Simulation summary

formula; space group; case; theory; remark; result
TiCoNiCu; P4mm; (110) surface plane, thickness t = 8.4 Å; AM05; -; total magnetic moment per atom 0.07 μB/atom
Fe5WSi4; P4/mmm; (110) surface, 3.8 Å film; MACE-MPA-0 (machine-learned potential); -; surface energy γ 1.93 J/m²
FrCs3CuBr3; Amm2; -; PBEsol; -; average electron effective mass 0.56 mₑ
Fe2Co3Pt4; C2/m; -; r²SCAN; -; total magnetic moment per atom 1.53 μB/atom
KH2MnPO5; Pmn21; -; r2SCAN+SOC; not the ground state; total magnetic moment per atom 0.50 μB/atom
TiAg₂Al; P4/mmm; (110) surface plane, thickness t = 8.4 Å; r2SCAN+rVV10; -; total magnetic moment per atom 0.39 μB/atom
NiBiTe; P3m1; substitutional antimony on the bismuth site, sublattice concentration 1/9; PBEsol; -; average DOS within approximately ±0.4 eV of the Fermi level 0.471 states/eV per atom
dititanium carbide; I4₁/amd; -; r²SCAN; -; average DOS within approximately ±0.4 eV of the Fermi level 0.499 states/eV per atom
TaSn3S2Se6; P2/m; -; HSE12s; -; average DOS within approximately ±0.4 eV of the Fermi level 0.140 states/eV per atom
RhPd3Te6; R3; -; MS-PBEl; -; average DOS within approximately ±0.4 eV of the Fermi level 0.527 states/eV per atom
Hf₂Nb₄CN₅; P3m1; neutral nitrogen vacancy (site 1 of 5), 48-atom simulation cell, with respect to the elemental phases; HSE06; doubtful: it includes the strain energy of another functional's geometry; E_f 2.59 eV
HfNi₄Si₂; P4₂/mnm; substitutional gallium on the silicon site, sublattice concentration 1/8; HSE06; -; ΔE_sub 1.06 eV
Sr₃Ga₃Ge₂NbO₁₄; P321; -; r2SCAN0; -; "calculated largest energy gap near the Fermi level 6.330 eV; calculated E_gap (HOMO-LUMO) 6.330 eV"
Sr₅Zn₆; C2/m; substitutional gallium on the zinc site (site 3 of 3), sublattice concentration 1/18; r2SCAN+D3(BJ)-ATM; -; ΔE_sub -0.50 eV
MgLi₂SiSTe₃; Cm; -; PBEsol; -; formation energy per atom -0.71 eV atom⁻¹
NbNi2; I4/mmm; -; LDA; -; average DOS within approximately ±0.4 eV of the Fermi level 0.628 states/eV per atom
NaVO₂F₂; P2₁; substitutional titanium on the vanadium site, sublattice concentration 1/4; HSE06; -; ΔE_sub 0.20 eV
BaSrO₂; P6̄m2; substitutional phosphorus on the oxygen site, sublattice concentration 1/18; PBEsol; -; "net spin magnetic moment per cell 1 μB; largest local spin magnetic moment μ_spin 0.404 μB"
Nb4W2SiGe3; Amm2; -; HSE06; -; formation energy per atom -0.36 eV atom⁻¹
LaPtAs; P63/mmc; Al substituting for Pt, 1 in 8; AM05; doubtful: it includes the strain energy of another functional's geometry; ΔE_sub 1.87 eV
Ag2ZnZrSe4; Fmm2; -; HSE06; -; median photon energy hν for optical transitions 4.838 eV
Mg₃Y₃PdCu₂; P6̄2m; (101̄0) surface plane, thickness t = 12.8 Å; r²SCAN; -; average DOS within approximately ±0.2 eV of the Fermi level 0.892 states/eV per atom
calcium dioxide; Immm; -; PBEsol; -; compression modulus 99 GPa
ZrSnS2Te2; Pm; sheet, 3 layers; rVV10; doubtful; work function 5.67 eV
NiAg₂Zn₅; I4/mmm; neutral nickel vacancy, periodic cell with 32 atoms; HSE06; -; average DOS within approximately ±0.4 eV of the Fermi level 0.221 states/eV per atom
NbRu₂RhAl₂; P4mm; -; PBEsol; -; "average DOS within approximately ±0.2 eV of the Fermi level 0.498 states/eV per atom; Voigt–Reuss–Hill shear modulus 94.88 GPa; polycrystalline Young's modulus (Hill) 248.9 GPa; single-crystal elastic constant C11 317.5 GPa; single-crystal elastic constant C12 137.4 GPa; single-crystal elastic constant C13 188.1 GPa"
Sn₄PtS₉Se; Cm; -; r2SCAN+D3(BJ); -; "a-axis lattice constant 22.20 Å; b-axis lattice constant 3.658 Å; c-axis lattice parameter 8.659 Å; D_calc 5.076 g/cc; mean nearest-neighbor separation 2.508 Å; angle β between the conventional lattice vectors a and c 105.1 °"
In₃Ga₂As₄Sb; R3m; substitutional mercury on the gallium site (site 2 of 2), sublattice concentration 1/8; SCAN+rVV10; doubtful: the moment doesn't fit the electron count, so bands are partly filled on this k-mesh; "net spin magnetic moment per cell 0.632 μB; largest local spin magnetic moment μ_spin 0.060 μB"
TiNi2Sn; Fm-3m; -; HSE06; -; average DOS within approximately ±0.4 eV of the Fermi level 0.391 states/eV per atom
delta-NbNi₃; -; (001) surface plane, thickness t = 13.5 Å; SevenNet-l3i5 (machine-learned potential); -; surface energy γ 2.16 J/m²
In2GaAl2As5; C2; (100) surface, 13.9 Å film; PBEsol; -; E_vac − E_CBM 3.85 eV
Be₂Zn₄TeSe₅; Cm; -; HSE06; -; "D_calc 5.032 g/cc; mean nearest-neighbor separation 2.384 Å; a-axis lattice constant 20.67 Å; b-axis lattice constant 3.960 Å; c-axis lattice parameter 6.852 Å; angle β between the conventional lattice vectors a and c 109.3 °"